MACE-MPA-0 (machine-learned potential) predicts that Co₆TaW (P6̄m2, No. 187) has a G_Hill of 110.0 GPa, an aggregate Young's modulus Y (VRH) of 286.9 GPa, an elastic stiffness coefficient c11 of 407.0 GPa, an elastic stiffness coefficient c12 of 170.5 GPa, an elastic stiffness coefficient c13 of 151.6 GPa and an elastic stiffness coefficient c33 of 437.8 GPa.

PET-OMat-S (machine-learned potential) predicts that N₂SiZn (R3̄m, No. 166) has a G_Hill of 78.00 GPa, an aggregate Young's modulus Y (VRH) of 209.3 GPa, an elastic stiffness coefficient c11 of 484.2 GPa, an elastic stiffness coefficient c12 of 139.9 GPa, an elastic stiffness coefficient c13 of 97.88 GPa and an elastic stiffness coefficient c33 of 371.0 GPa.

MACE-MPA-0 (machine-learned potential) gives Au₃CsSe₂ (P3̄m1, No. 164) a G_Hill of 3.06 GPa, an aggregate Young's modulus Y (VRH) of 8.05 GPa, an elastic stiffness coefficient c11 of 15.44 GPa, an elastic stiffness coefficient c12 of 8.30 GPa, an elastic stiffness coefficient c13 of 5.77 GPa and an elastic stiffness coefficient c33 of 5.91 GPa.

MACE-MPA-0 (machine-learned potential) predicts that O3-type CrNaS₂ has a G_Hill of 35.21 GPa, an aggregate Young's modulus Y (VRH) of 89.52 GPa, an elastic stiffness coefficient c11 of 142.0 GPa, an elastic stiffness coefficient c12 of 45.87 GPa, an elastic stiffness coefficient c13 of 33.01 GPa and an elastic stiffness coefficient c33 of 94.16 GPa.

In the lab, ZnO (P63mc) shows a Young's modulus of 120 GPa (303 K). In the lab, ZnO (hexagonal, P63mc) shows a shear modulus of 45 GPa (293 K, polycrystal average from single-crystal data). GGA-PBE predicts that ZnO (F-43m) has a G_Hill of 40.65 GPa, an aggregate Young's modulus Y (VRH) of 110.4 GPa, an elastic stiffness coefficient c11 of 156.8 GPa, an elastic stiffness coefficient c12 of 116.3 GPa and an elastic stiffness coefficient c44 of 64.59 GPa.

PET-OMat-S (machine-learned potential) gives C₂CdMnO₆ (R3̄, No. 148) a G_Hill of 37.31 GPa, an aggregate Young's modulus Y (VRH) of 98.54 GPa, an elastic stiffness coefficient c11 of 177.0 GPa, an elastic stiffness coefficient c12 of 82.01 GPa, an elastic stiffness coefficient c13 of 64.35 GPa and an elastic stiffness coefficient c33 of 97.06 GPa.

PET-OMat-S (machine-learned potential) predicts that AsIZn₂ (R3m, No. 160) (remark: doubtful: it relaxed to a cell whose proportions differ from the given one's by over 8%) has a G_Hill of 16.42 GPa, an aggregate Young's modulus Y (VRH) of 40.39 GPa, an elastic stiffness coefficient c11 of 70.96 GPa, an elastic stiffness coefficient c12 of 26.96 GPa, an elastic stiffness coefficient c13 of 4.44 GPa and an elastic stiffness coefficient c33 of 34.27 GPa.

MACE-MPA-0 (machine-learned potential) gives InN₃Y₂ (P3̄m1, No. 164) a G_Hill of 86.72 GPa, an aggregate Young's modulus Y (VRH) of 219.0 GPa, an elastic stiffness coefficient c11 of 284.9 GPa, an elastic stiffness coefficient c12 of 93.87 GPa, an elastic stiffness coefficient c13 of 81.64 GPa and an elastic stiffness coefficient c33 of 300.6 GPa.